Simulation summary

With HSE, we obtain for a (10-10) film of Ti3In (about 10 Å thick) (remark: doubtful: the cells may differ in a second way, such as a distortion that only some of them made, so their differences needn't come from the stated change) a density of states N(E) averaged over approximately E_F ± 0.2 eV of 0.823 states/eV per atom.
With GGA-PBEsol, we obtain for a (110) slab of MgPd2Sb (magnesium palladium antimonide) [Fm-3m, #225] (film thickness 9.1 Å) (remark: doubtful) a density of states N(E) averaged over approximately E_F ± 0.2 eV of 0.340 states/eV per atom.
Calculations on a (10-11) film of Ni2AuIn4 (about 7 Å thick (on the ordered crystal's own axes), with Ag for the outermost In) with r²SCAN yield a density of states N(E) averaged over approximately E_F ± 0.2 eV of 0.528 states/eV per atom.
Calculations on a (110) slab of Au8Ga2Sb (gold gallium antimonide) [C2/m, #12] (film thickness 7.5 Å) with BEEF-vdW (remark: doubtful) yield a density of states N(E) averaged over approximately E_F ± 0.2 eV of 0.277 states/eV per atom.
Calculations on intermetallic La4Au2Ag3 (10-10) [P-3m1, #164] (film thickness 8.8 Å) with HSE yield a density of states N(E) averaged over approximately E_F ± 0.2 eV of 0.664 states/eV per atom.
Calculations on a (111) thin film of intermetallic YbIn3 (~8 Å thick, outermost In replaced by Sn) with WC (remark: doubtful) yield a density of states N(E) averaged over approximately E_F ± 0.2 eV of 0.970 states/eV per atom.
With HSE, we obtain for a (100) slab of Pt5Ge2 (platinum germanide) [C2/c, #15] (film thickness 10.7 Å) a density of states N(E) averaged over approximately E_F ± 0.2 eV of 0.301 states/eV per atom.
With r²SCAN, we obtain for a (001) thin film of HfGe (hafnium germanide) (~10 Å thick, outermost Ge replaced by Pb) a density of states N(E) averaged over approximately E_F ± 0.2 eV of 0.552 states/eV per atom.
Calculations on a (100) slab of YBiSe (yttrium bismuth selenide) [P4/nmm, #129] (film thickness 6.3 Å) with HSE (remark: doubtful) yield a density of states N(E) averaged over approximately E_F ± 0.2 eV of 0.369 states/eV per atom.
With HSE, we obtain for W3MoC4 (tungsten molybdenum carbide) [P-6m2, #187] a density of states N(E) averaged over approximately E_F ± 0.2 eV of 0.117 states/eV per atom.
Calculations on intermetallic NbWMo3 (100) [I4mm, #107] (film thickness 9.5 Å) with HSE yield a density of states N(E) averaged over approximately E_F ± 0.2 eV of 0.663 states/eV per atom.
Calculations on intermetallic SrPtGa3 (100) [I4mm, #107] (film thickness 6.5 Å) with HSE (remark: doubtful) yield a density of states N(E) averaged over approximately E_F ± 0.2 eV of 0.342 states/eV per atom.
Calculations on intermetallic LaAuCuGa2 (110) [P4/nmm, #129] (film thickness 4.3 Å) with r²SCAN+rVV10 yield a density of states N(E) averaged over approximately E_F ± 0.2 eV of 0.745 states/eV per atom.
Calculations on intermetallic ScCoCuIn (110) [F-43m, #216] (film thickness 8.8 Å) with GGA-PBEsol yield a density of states N(E) averaged over approximately E_F ± 0.2 eV of 0.784 states/eV per atom and a maximum local spin moment of 0.000 Bohr magnetons.
Calculations on intermetallic SrLaAu3 [Cmcm, #63] with WC yield a density of states N(E) averaged over approximately E_F ± 0.2 eV of 0.535 states/eV per atom.
With r²SCAN, we obtain for intermetallic CoNi4Cu5 (100) [C2/m, #12] (film thickness 6.2 Å) a density of states N(E) averaged over approximately E_F ± 0.2 eV of 0.744 states/eV per atom, a DOS spin polarization near E_F of -61.00 % and a maximum local spin moment of 2.094 Bohr magnetons.
With HSE, we obtain for intermetallic VW [P4/nmm, #129] a density of states N(E) averaged over approximately E_F ± 0.2 eV of 0.751 states/eV per atom and a mean magnitude of the group velocity on the Fermi surface of 5.798 10⁵ m/s.
With GGA-PBEsol, we obtain for a (001) slab of Y2NiN2 (yttrium nickel nitride) [I4/mmm, #139] (film thickness 11.9 Å) a density of states N(E) averaged over approximately E_F ± 0.2 eV of 0.404 states/eV per atom.
With vdW-DF3-opt2, we obtain for a sheet of HfSbTe4 [C2/m] (1 layer) a density of states N(E) averaged over approximately E_F ± 0.2 eV of 0.420 states/eV per atom.
With GGA-PBEsol, we obtain for the (101) surface of TaPt [P4/mmm] (4.6 Å film) (remark: doubtful) a density of states N(E) averaged over approximately E_F ± 0.2 eV of 0.989 states/eV per atom.
Calculations on intermetallic Rh2CuAl (110) [Fm-3m, #225] (film thickness 10.4 Å) with GGA-PBEsol (remark: doubtful) yield a density of states N(E) averaged over approximately E_F ± 0.2 eV of 0.957 states/eV per atom.
Calculations on intermetallic Rh2ZnIn2 [P4/mbm, #127] with vdW-DF3-opt1 yield a density of states N(E) averaged over approximately E_F ± 0.2 eV of 0.418 states/eV per atom.
With r²SCAN, we obtain for intermetallic V2In (110) [I4/mmm, #139] (film thickness 4.5 Å) a density of states N(E) averaged over approximately E_F ± 0.2 eV of 1.077 states/eV per atom.
With r²SCAN, we obtain for intermetallic MgHfNiZn (110) [F-43m, #216] (film thickness 4.4 Å) (remark: doubtful) a density of states N(E) averaged over approximately E_F ± 0.2 eV of 0.732 states/eV per atom.